Calculated properties

| Crystal | Case | Theory | Remark | q(E_F = E_VBM), a-In2O3 [e] | Stable charge state with the Fermi level at the conduction band minimum of a-In2O3 [e] |
|---|---|---|---|---|---|
| V_O + N near the interface of a-HfO2 on a-In2O3 | distance from interface 1 into the amorphous HfO2: 5.4 Å | HSE06 | one site in one model; shallow levels aren't counted; the defect moves or rebonds away from this site; includes a wider rearrangement of the stack | 4 | -1 |